orthorhombic ZrSc2As2S2 (space group Pmmm) by GGA-PBEsol => density of states within about 0.2 eV of the Fermi energy 0.391 states/eV per atom
HgCuAs (space group P4/nmm), at 6 GPa by GGA-PBEsol => density of states within about 0.2 eV of the Fermi energy 0.310 states/eV per atom
rhombohedral Cu3InO2 (space group R-3m) by GGA-PBEsol => density of states within about 0.2 eV of the Fermi energy 0.089 states/eV per atom
PtAg (space group P63/mmc) by GGA-PBEsol (remark: doubtful) => density of states within about 0.2 eV of the Fermi energy 0.397 states/eV per atom